Si3Ti5 (P63/mcm, No. 193), Y incorporated on the Si sublattice (Y_Si) by r²SCAN => μ(Y) 0.09 Bohr magnetons, defect relaxation volume 14.3 Å^3, closest Y-Ti contact 2.68 Å, closest Y-Si contact 2.96 Å